Calculated properties

crystal, space group, system, functional, remark, result
m-ZrO2, -, "C incorporated on the O sublattice (C_O), three-coordinate oxygen site, charge state -2, without electron-phonon scattering, orientationally averaged", PBEsol (partly with r2SCAN force constants) + T-matrix and Boltzmann transport, the same calculation in r2SCAN missed its lab check on dopants that give free carriers; the defect's scattering is probably a little low; the host's anharmonic force constants fit less well than usual, "kL (300 K, defect conc. 1e17 cm⁻³) 10.7 W/(m·K); κL at 300 K with 1 × 10¹⁸ defects/cm³ 10.7 W/(m·K); phononic thermal conductivity at 300 K with 1 × 10¹⁹ defects per cubic centimetre 10.5 W/(m·K); κ_latt(300 K) at a defect concentration of 1×10²⁰ cm⁻³ 9.37 W/(m·K); lattice thermal conductivity (LTC) with 1 × 10^21 defects/cm^3 at T = 300 K 5.86 W/(m·K)"
In1 P1, -, "C incorporated on the In sublattice (C_In), defect charge -1, C in a relaxed off-site position, scattering by free carriers excluded, 1e20 defects per cm³", PBEsol (partly with r2SCAN force constants) + T-matrix and Boltzmann transport, "the same calculation in r2SCAN missed its lab check on dopants that give free carriers; the defect's scattering is probably a little low; rough, as its electronic state depends on the k-points; the force constants are rough", lattice thermal conductivity at 300 K with defect scattering from force-constant changes only 16.2 W/(m·K)
wurtzite GaN, P63mc, "La on Ga's site, charge +1, 1 unpaired electron, no free-carrier scattering, 1e20 defects/cm³", r2SCAN + T-matrix and Boltzmann transport, "this method missed its lab check on dopants that give free carriers; the defect's scattering is probably a little low; leaves out scattering by the defect's spin or reorientation; rough, as its electronic state depends on the k-points; sensitive to a small gap between the defect's levels", 300 K lattice thermal conductivity k⊥c 67.6 W/(m·K); c-axis lattice thermal conductivity κL at 300 K 68.5 W/(m·K)
bixbyite In2O3, "Ia-3, no. 206", "Cr incorporated on the In sublattice (Cr_In), In site symmetry C2, defect charge 0, 3 unpaired e⁻, N_def = 1e20 cm^-3", PBEsol (partly with r2SCAN force constants) + T-matrix and Boltzmann transport, the same calculation in r2SCAN missed its lab check; leaves out scattering by the defect's spin or reorientation; sensitive to a small gap between the defect's levels, lattice thermal conductivity κL at 300 K in the mass-only approximation for defect scattering 12.5 W/(m·K); lattice thermal conductivity at 300 K with defect scattering from force-constant changes only 12.5 W/(m·K)
diamond-cubic Ge, Fd-3m, "interstitial P, charge -1, no free-carrier scattering", PBEsol (partly with r2SCAN force constants) + T-matrix and Boltzmann transport, "the same calculation in r2SCAN missed its lab check on dopants that give free carriers; rough, as its electronic state depends on the k-points; the host's gap nearly or wholly closes in this functional; rough, as an atom is too loosely held to be harmonic; sensitive to a small gap between the defect's levels", "kL (300 K, defect conc. 1e17 cm⁻³) 49.7 W/(m·K); κL at 300 K with 1 × 10¹⁸ defects/cm³ 48.0 W/(m·K); phononic thermal conductivity at 300 K with 1 × 10¹⁹ defects per cubic centimetre 39.4 W/(m·K); κ_latt(300 K) at a defect concentration of 1×10²⁰ cm⁻³ 22.0 W/(m·K); lattice thermal conductivity (LTC) with 1 × 10^21 defects/cm^3 at T = 300 K 8.05 W/(m·K)"
α-Ga2O3, "R-3c, no. 167", "Cr incorporated on the Ga sublattice (Cr_Ga), neutral charge state, spin moment 3 μB, defect density 1×10²⁰ cm⁻³, orientationally averaged", PBEsol (partly with r2SCAN force constants) + T-matrix and Boltzmann transport, the same calculation in r2SCAN missed its lab check; leaves out scattering by the defect's spin or reorientation, κ_lat at 300 K with boundary scattering (L = 20 nm) 5.60 W/(m·K); κ_lat at 300 K with boundary scattering (L = 100 nm) 8.63 W/(m·K); κ_lat at 300 K with boundary scattering (L = 1000 nm) 12.6 W/(m·K)
C, "Fd-3m, no. 227", "substitutional Ba dopant (Ba_C), defect conc. 1E20/cm3, q = +2, 2 unpaired e⁻, excl. free-carrier scattering", r2SCAN + T-matrix and Boltzmann transport, this method missed its lab check on dopants that give free carriers; leaves out scattering by the defect's spin or reorientation, lattice thermal conductivity κL at 300 K in the mass-only approximation for defect scattering 513 W/(m·K); lattice thermal conductivity at 300 K with defect scattering from force-constant changes only 521 W/(m·K)
In1 N1, -, "vanadium incorporated on the In sublattice, defect charge +2, conc. 1E20 cm-3, w/o free-carrier scattering, directional avg.", r2SCAN + T-matrix and Boltzmann transport, this method missed its lab check on dopants that give free carriers; the change in the bonds probably reaches beyond the atoms calculated, lattice thermal conductivity κL at 300 K in the mass-only approximation for defect scattering 78.6 W/(m·K)